First-principles data

revPBE run on WC-type NbN in P-6m2, hexagonal, (11-20)-oriented surface, 7.4 Å film finished: WF = 3.51 eV [observed: NbN (phase not stated): work function = 3.92 eV]
DFT-PBEsol run on NbW in Cmmm, orthorhombic, (1 0 0)-oriented surface, 4.8 Å film finished: WF = 3.80 eV
DFT-PBE run on BaRhAgAs2 in I-4m2, tetragonal, (1 0 0)-oriented surface, 6.7 Å film finished: WF = 3.51 eV
DFT-PBEsol run on PbSi2Ge3 in Imm2, orthorhombic, (0 1 0)-oriented surface, 12.2 Å film finished: WF = 4.70 eV